Simulation summary

compound	case	functional	remark	result
hydrogenated amorphous silicon carbide (SiC:H) with 42% H (modelled as Si40C44H60)	one Kr atom, at one cell's bottleneck, centred 1.64 Å from the nearest atom of the undisturbed glass, closest contact Kr to H 2.08 Å, at the transition state	r2SCAN+rVV10	the glass is a bond-switching model	largest harmonic wavenumber of the guest species with the host immobilized 200 cm-1; 2nd highest harmonic eigenfrequency of the guest with the glass immobilised 120 cm-1
amorphous Si4O5N2	one CH4 molecule, at one cell's bottleneck, in a ring of 6 Si, 1 N and 5 O atoms, centred 2.07 Å from the nearest atom of the undisturbed glass, closest contact H to O 1.82 Å, at the transition state	r2SCAN+rVV10	a learned potential made the glass	rigid-host harmonic frequency ω of guest mode 7 (in descending order of frequency) 1440 cm-1; rigid-host harmonic frequency ω of guest mode 8 (in descending order of frequency) 1340 cm-1; rigid-host harmonic frequency ω of guest mode 9 (in descending order of frequency) 1220 cm-1; rigid-host harmonic frequency ω of guest mode 10 (in descending order of frequency) 740 cm-1; rigid-host harmonic frequency ω of guest mode 11 (in descending order of frequency) 640 cm-1; rigid-host harmonic frequency ω of guest mode 12 (in descending order of frequency) 570 cm-1
amorphous Si$_{40}$O$_{40}$N$_{18}$C$_{10}$H$_{14}$ cell representing SiOCN with 11 at.% H	one NH3 molecule, saddle point at one simulation cell's bottleneck, Si10N3O7 ring, centered 2.12 Å from the closest atom of the pristine glass, closest contact H···H = 1.96 Å	r2SCAN+rVV10	the glass is a bond-switching model	rigid-host harmonic frequency ω of guest mode 7 (in descending order of frequency) 520 cm-1; rigid-host harmonic frequency ω of guest mode 8 (in descending order of frequency) 370 cm-1; rigid-host harmonic frequency ω of guest mode 9 (in descending order of frequency) 290 cm-1; rigid-host harmonic frequency ω of guest mode 10 (in descending order of frequency) 210 cm-1; rigid-host harmonic frequency ω of guest mode 11 (in descending order of frequency) 200 cm-1
SiO$_2$ (amorphous, low density)	one Ar atom, static structure, most stable location in one simulation box, center-to-nearest-atom distance in undisturbed glass: 3.37 Å, shortest contact: Ar···O 3.38 Å	r2SCAN+rVV10	the glass is a bond-switching model	largest harmonic wavenumber of the guest species with the host immobilized 50 cm-1; 2nd highest harmonic eigenfrequency of the guest with the glass immobilised 30 cm-1
HfO$_2$ (amorphous)	one H2 molecule, at the TS, bottleneck of one cell, ring = 5 Hf + 5 O, d(bottleneck center–nearest atom) = 0.88 Å in the unperturbed host, guest–host d$_{min}$ = 1.74 Å for H···O	r2SCAN+rVV10	a learned potential made the glass; bonds of the glass change; for the intact gas, which may also react with the glass	largest harmonic wavenumber of the guest species with the host immobilized 3900 cm-1; 2nd highest harmonic eigenfrequency of the guest with the glass immobilised 1440 cm-1; rigid-host harmonic frequency ω of guest mode 3 (in descending order of frequency) 1030 cm-1; rigid-host harmonic frequency ω of guest mode 4 (in descending order of frequency) 630 cm-1; rigid-host harmonic frequency ω of guest mode 5 (in descending order of frequency) 530 cm-1
PSG with a cation fraction P/(P + Si) of 1/9 (model Si$_{32}$P$_4$O$_{74}$)	one CO2 molecule, transition state with closest guest–host pair C···O at 2.46 Å, in one cell's bottleneck centred 2.02 Å from the nearest atom of the glass without the guest	r2SCAN+rVV10	the glass is a bond-switching model; bonds of the glass change; what the saddle joins is unconfirmed; the barrier is only a lower bound for its path	rigid-host harmonic frequency ω of guest mode 7 (in descending order of frequency) 160 cm-1; rigid-host harmonic frequency ω of guest mode 8 (in descending order of frequency) 150 cm-1
hydrogenated amorphous silicon nitride (SiN:H) with 20% H (modelled as Si44N62H26)	one CH4 molecule, at one cell's lowest site, centred 2.09 Å from the nearest atom of the undisturbed glass, closest contact H to H 1.94 Å, at rest	r2SCAN+rVV10	the glass is a bond-switching model	rigid-host harmonic frequency ω of guest mode 13 (in descending order of frequency) 250 cm-1; rigid-host harmonic frequency ω of guest mode 14 (in descending order of frequency) 230 cm-1; rigid-host harmonic frequency ω of guest mode 15 (in descending order of frequency) 210 cm-1
OSG (SiCOH) with one methyl group per Si atom (modeled as Si$_{22}$C$_{22}$O$_{33}$H$_{66}$)	one H2O molecule, transition state with closest guest–host pair H···O at 1.94 Å, in one cell's bottleneck centred 1.62 Å from the nearest atom of the glass without the guest	r2SCAN+rVV10	the glass is a bond-switching model	largest harmonic wavenumber of the guest species with the host immobilized 3820 cm-1; 2nd highest harmonic eigenfrequency of the guest with the glass immobilised 3630 cm-1; rigid-host harmonic frequency ω of guest mode 3 (in descending order of frequency) 1620 cm-1; rigid-host harmonic frequency ω of guest mode 4 (in descending order of frequency) 610 cm-1; rigid-host harmonic frequency ω of guest mode 5 (in descending order of frequency) 310 cm-1; rigid-host harmonic frequency ω of guest mode 6 (in descending order of frequency) 260 cm-1
fluorosilicate glass (SiOF) with 7% F (modelled as Si36F8O68)	one He atom, at one cell's lowest site, centred 3.12 Å from the nearest atom of the undisturbed glass, closest contact He to O 3.14 Å, at rest	r2SCAN+rVV10	the glass is a bond-switching model	largest harmonic wavenumber of the guest species with the host immobilized 90 cm-1; 2nd highest harmonic eigenfrequency of the guest with the glass immobilised 60 cm-1
bridged organosilica glass (SiCOH) with 25% CH$_2$ and 75% O bridges (simulated as Si$_{32}$C$_{16}$O$_{48}$H$_{32}$)	one triplet O2 molecule, at one cell's bottleneck, in a ring of 8 Si, 2 C and 6 O atoms, centred 1.67 Å from the nearest atom of the undisturbed glass, closest contact O to H 2.32 Å, at the transition state	r2SCAN+rVV10	the glass is a bond-switching model; the search can miss sites where the gas takes an electron or reacts	largest harmonic wavenumber of the guest species with the host immobilized 1630 cm-1; 2nd highest harmonic eigenfrequency of the guest with the glass immobilised 220 cm-1; rigid-host harmonic frequency ω of guest mode 3 (in descending order of frequency) 190 cm-1; rigid-host harmonic frequency ω of guest mode 4 (in descending order of frequency) 110 cm-1; rigid-host harmonic frequency ω of guest mode 5 (in descending order of frequency) 100 cm-1
non-crystalline SiOₓ of composition x = 1.75 (Si$_{40}$O$_{70}$ cell)	one H2O molecule, static structure, most stable location in one simulation box, center-to-nearest-atom distance in undisturbed glass: 2.71 Å, shortest contact: H···O 1.90 Å	r2SCAN+rVV10	the glass is a bond-switching model	rigid-host harmonic frequency ω of guest mode 7 (in descending order of frequency) 230 cm-1; rigid-host harmonic frequency ω of guest mode 8 (in descending order of frequency) 140 cm-1; rigid-host harmonic frequency ω of guest mode 9 (in descending order of frequency) 130 cm-1
organosilicate glass (SiCOH) with one methyl group to three Si (modelled as Si30C10O55H30)	one CH4 molecule, at one cell's lowest site, centred 2.52 Å from the nearest atom of the undisturbed glass, closest contact H to H 2.38 Å, at rest	r2SCAN+rVV10	the glass is a bond-switching model	rigid-host harmonic frequency ω of guest mode 13 (in descending order of frequency) 120 cm-1; rigid-host harmonic frequency ω of guest mode 14 (in descending order of frequency) 100 cm-1